Computed values

formula	case	method	remark	result
Se substituting for As at the Pd(001)/GaAs(001) interface	1.56×10¹⁴ cm⁻²	DFT (r2SCAN)	a lone dopant may differ; an idealized interface; this method failed its lab check on Si and Ge	energy at the As site in bulk GaAs relative to the main interface site 1.08 eV; ΔE vs. main interface site (As site, GaAs atomic layer 8) 0.84 eV; ΔE vs. main interface site (As site, GaAs atomic layer 4) 0.38 eV; relative energy (As site in the 2nd atomic layer of GaAs vs. main interface site) 0.00 eV
silicon replacing gallium at the HfN(111)-on-GaN(0001) interface	2.85×10¹⁴ cm⁻²	DFT (r2SCAN)	a lone dopant may differ; an idealized interface; this method failed its lab check on Si and Ge	energy at the Ga site in bulk GaN relative to the main interface site 1.11 eV; impurity energy on the gallium sublattice in the fifth atomic plane of GaN, referenced to the principal interfacial site 0.79 eV; E_rel (replacing Ga, GaN atomic layer 3, ref. main interface site) 0.54 eV; energy change on moving the impurity from the main interface site to the Ga site in the first atomic layer of GaN 0.00 eV
(010)-oriented TiSi contact on (110)-oriented silicon, with gallium substituted for silicon at the interface	1.59×10¹⁴ cm⁻²	DFT (r2SCAN)	the contact is strongly strained; an idealized interface; this method failed its lab check	relative energy when substituting for Si in the bulk-like region of Si (main interface site = 0) 1.21 eV; substitutional impurity energy in the fifth atomic plane of silicon, referenced to the principal interfacial site 1.09 eV; energy at the substitutional site in the third Si atomic layer relative to the main interface site 0.86 eV; energy difference ΔE for Si-site substitution in the first Si atomic layer, measured from the main interface site 0.00 eV; energy at the Si site in bulk TiSi relative to the main interface site 1.09 eV
substitutional B at the SiO2/Si(001) interface, Si site, abrupt interface model	1.69×10¹⁴ cm⁻²	hybrid DFT (HSE06)	energies inside the insulator are largely the cost of charging the slab; an idealized interface; this method failed its lab check	relative energy when substituting for Si in the bulk-like region of Si (main interface site = 0) 0.25 eV; ΔE (substituting for Si in Si atomic layer 2, relative to the main interface site) 0.00 eV
SiO2/Si(001) rough interface with Ge substituted for Si	1.69×10¹⁴ cm⁻²	hybrid DFT (HSE06)	energies inside the oxide are probably several eV too high; an idealized interface; this method failed its lab check	relative energy when substituting for Si in the bulk-like region of Si (main interface site = 0) 0.08 eV; energy at the substitutional site in the third Si atomic layer relative to the main interface site 0.00 eV; ΔE (substituting for Si in Si atomic layer 2, relative to the main interface site) 0.02 eV; energy at the Si site in bulk SiO2 relative to the main interface site 3.86 eV
substitutional Sb on the Si site at the C54-TiSi2(010)/Si(001) interface	1.35×10¹⁴ cm⁻²	DFT (r2SCAN)	the contact is strongly strained; an idealized interface; this method failed its lab check	site energy of the impurity at a bulk Si lattice site in C54-phase TiSi2 with respect to the main interface site 0.49 eV
substitutional Sb at the SiO2/Si(110) interface, Si site, abrupt interface model	1.59×10¹⁴ cm⁻²	DFT (r2SCAN)	a nearly equal site gives another shift; energies inside the oxide are probably several eV too high; an idealized interface; this method failed its lab check	energy at the O site in bulk SiO2 relative to the main interface site 0.73 eV
Bi in place of As at the interface of In0.25Ga0.75As on GaAs(001)	1.56×10¹⁴ per cm²	DFT (r2SCAN)	-	energy at the As site in bulk GaAs relative to the main interface site 0.01 eV; ΔE vs. main interface site (As site, GaAs atomic layer 8) 0.01 eV; ΔE vs. main interface site (As site, GaAs atomic layer 4) 0.00 eV; relative energy (As site in the 2nd atomic layer of GaAs vs. main interface site) 0.00 eV; energy change on moving the impurity from the main interface site to the As site in the first atomic layer of In0.25Ga0.75As 0.04 eV; energy at the As site in bulk In0.25Ga0.75As relative to the main interface site 0.03 eV
La occupying the Ti site at the junction of C49 TiSi2(021) with Si(110)	1.19×10¹⁴ cm⁻²	DFT (r2SCAN)	the contact is strongly strained; an idealized interface; this method failed its lab check	relative energy when substituting for Si in the bulk-like region of Si (main interface site = 0) 4.41 eV; E_rel vs. main interface site, Ti-substitutional, third layer of C49-TiSi2 0.00 eV; energy difference between X_Ti in bulk C49-TiSi2 and the impurity at the main interface site (bulk minus interface) 3.31 eV
C in place of As at the interface of Ag(110) on GaAs(110)	2.2×10¹⁴ per cm²	DFT (r2SCAN)	a lone dopant may differ; an idealized interface; this method failed its lab check on Si and Ge	energy at the As site in bulk GaAs relative to the main interface site 0.52 eV; impurity energy on the arsenic sublattice in the fifth atomic plane of GaAs, referenced to the principal interfacial site 0.35 eV; relative energy (As site in the 2nd atomic layer of GaAs vs. main interface site) 0.00 eV; energy change on moving the impurity from the main interface site to the As site in the first atomic layer of GaAs 0.30 eV
Li as an interstitial at the interface of Si0.75Ge0.25 on Si(001)	1.69×10¹⁴ per cm²	DFT (r2SCAN)	the alloy is an ordered stand-in	ΔE (interstitial in Si bulk minus main interface site) 0.06 eV; ΔE (main interface site → interfacial interstitial site) 0.00 eV; E_rel of an interstitial in the Si0.75Ge0.25 interior vs. the main interface site -0.01 eV
Sc in place of Al, Ga or In at the interface of In0.5Al0.5As on In0.5Ga0.5As(001)	1.44×10¹⁴ per cm²	hybrid DFT (HSE06)	-	energy at the Ga site in bulk In0.5Ga0.5As relative to the main interface site 0.02 eV; ΔE vs. main interface site (Ga site, In0.5Ga0.5As atomic layer 4) 0.03 eV; relative energy (Ga site in the 2nd atomic layer of In0.5Ga0.5As vs. main interface site) 0.00 eV; energy at the Al site in bulk In0.5Al0.5As relative to the main interface site 0.02 eV